Computed values

Formula, Case, Method, Remark, Desorption energy of the etch product [eV]
AlF3 in amorphous form, "reaction Al(acac)* + 2 F* → Al vacancy + AlF2(acac)(g) at a top Al atom (originally bonded to 5 F), 1.39 nm² supercell", r2SCAN+rVV10, not checked against measurements; one site of one small amorphous model, 3.66
"fluorinated α-Al2O3(0001), θ(F) = 15.3 nm⁻²", "reaction AlH2* + F* → Al vacancy + AlH2F(g) at a top Al atom (originally bonded to 3 O and 3 F), 1.37 nm² supercell", RPBE//r2SCAN+rVV10, not checked against measurements, 2.15
"HfO2(-111) (monoclinic, fluorinated surface, 18.3 F/nm²)", "reaction Hf(OCH3)* + 3 F* → Hf vacancy + HfF3(OCH3)(g) at a top Hf atom (originally bonded to already come out onto the surface, 6.3 Å from its site, and has 6 F), on a reconstructed surface, cell area 1.31 nm²", rev-vdW-DF2//r2SCAN+rVV10, "not checked against measurements; includes a rearrangement of the surface; the surface has many rebuilt forms, and lower ones may exist; the surface is metastable, as it has a lower form", 2.34
CoCl2(10-14), "reaction Co(py)2* + 2 Cl* → Co vacancy + CoCl2(py)2(g) (py = pyridine) at a top Co atom (originally bonded to 5 Cl), 1.49 nm² supercell", r2SCAN+rVV10, not checked against measurements, 1.88
clean wurtzite ZnO(10-10) surface, "reaction ZnCl2(PEt3)2* + 2 H* (on O) → Zn vacancy holding 2 H + ZnCl2(PEt3)2(g) at a top Zn atom (originally bonded to 3 O), 1.34 nm² supercell", RPBE//r2SCAN+rVV10, not checked against measurements, 0.50
CuCl2(001), "reaction Cu* + 2 Cl* → Cu vacancy + CuCl2(g) at a top Cu atom (originally bonded to 4 Cl), 1.67 nm² supercell", RPBE//r2SCAN+rVV10, not checked against measurements; a lower magnetic state may exist; its electronic state is in doubt, 1.26
NiCl2(10-14), "reaction Ni(N2H4)* + 2 Cl* → Ni vacancy + NiCl2(N2H4)(g) at a top Ni atom (originally bonded to 5 Cl), 1.44 nm² supercell", HSE06-D3(BJ)//r2SCAN+rVV10, not checked against measurements, 3.28
β-ZrF4(100) bearing one additional ZrF4 unit, "reaction Zr(NH3)* + 4 F* → ZrF4(NH3)(g) at the added Zr atom (originally bonded to 6 F), 1.54 nm² supercell", RPBE//r2SCAN+rVV10, not checked against measurements, -0.24
HfF4 in amorphous form, "reaction Hf(HCOO)2* + 2 F* → Hf vacancy + HfF2(HCOO)2(g) at a top Hf atom (originally bonded to 6 F), 1.39 nm² supercell", RPBE//r2SCAN+rVV10, not checked against measurements; one site of one small amorphous model, 0.79
β-ZrF4(100) bearing one additional ZrF4 unit, "reaction Zr(PMe3)2* + 4 F* → ZrF4(PMe3)2(g) at the added Zr atom (originally bonded to 6 F), 1.54 nm² supercell", rev-vdW-DF2//r2SCAN+rVV10, not checked against measurements; a state may be metastable, 2.31
"fluorinated anatase TiO2(101), with 10.3 F per nm²", "reaction TiCl4* → Ti vacancy + TiCl4(g) at a top Ti atom (originally bonded to 4 O and 2 F), 1.16 nm² cell", HSE06-D3(BJ)//r2SCAN+rVV10, not checked against measurements; a state may be metastable, 2.30
"ZrO2(-111) (monoclinic, fluorinated surface, 18.0 F/nm²)", "reaction ZrBr2* + 2 F* → Zr vacancy + ZrF2Br2(g) at a top Zr atom (originally bonded to already come out onto the surface, 6.4 Å from its site, and has 6 F), on a reconstructed surface, cell area 1.33 nm²", rev-vdW-DF2//r2SCAN+rVV10, "not checked against measurements; the surface has many rebuilt forms, and lower ones may exist; the surface is metastable, as it has a lower form", 1.93
LaCl3(10-10), "reaction La(CH3)2* + Cl* → La vacancy + LaCl(CH3)2(g) at a top La atom (originally bonded to 8 Cl), 1.96 nm² cell", ωB97M-V//r2SCAN+rVV10, not checked against measurements, 5.01